First-principles data

compound & symmetry & system & functional & theoretical E$_g$^dir [eV] \\
\hline
orthorhombic sulphur & Pnnm & +0.8% equibiaxial strain in (010) & HSE06+D3(BJ) & 3.392 \\